Computed values

crystal & space group & functional & remark & energy of formation [eV/atom] \\
\hline
Cd1 Ir1 Li2 & I4/mmm & LAK & doubtful: it includes the strain energy of another functional's geometry & -0.08 \\
Sb3 Te4 & R-3m & DFT (LDA) & - & -0.07 \\
HfNbMoS6 & R3 & MACE-MPA-0 (machine-learned potential) & not the ground state; doubtful: it includes the strain energy of another functional's geometry & -1.01 \\
carbon diselenide & P6_3/mmc & vdW-DF2 & - & 1.63 \\